Computed values

We ran r²SCAN on the (110) surface of chalcopyrite LiAlTe2 (6.7-Å-thick slab) and found that its EA is 3.6 eV.
We ran r2SCAN+SOC on Sn substituting for In in La3RhAg2In3 (P31m) (1 in 9) and found that its density of states within about 0.4 eV of the Fermi energy is 0.797 states/eV per atom.